Simulation summary

formula  space group  case  theory  calculated bandgap [eV]
ordered Sc0.25In0.5Al0.25N  R-3m, No. 166  under an applied pressure of 8 GPa  BLYP  1.80